diamond(100)-(2×1), with one H on each dimer atom, recoil ejection of H from the surface, outermost H atom with 1 H-C bond to the surface, 4.908 eV recoil along the outward surface normal, 1.01 nm² cell, 0 K, single trajectory / r2SCAN molecular dynamics / E$_{kin}$,⊥ of the H atom at 1.88 fs 3.19 eV / E$_{kin}$,⊥ of the H atom at 4.46 fs 1.34 eV / E$_{kin}$,⊥ of the H atom at 8.46 fs 0.59 eV / E$_{kin}$,⊥ of the H atom at 14.17 fs 0.31 eV